{"formula": "Y4ScNi2Bi intermetallic", "sg": "I4/mcm", "case": "metal: Ca", "xc": "r2SCAN", "reduction limit against Ca [V]": 0.13, "capacity for Ca of the first step of reduction [mAh/g]": 102}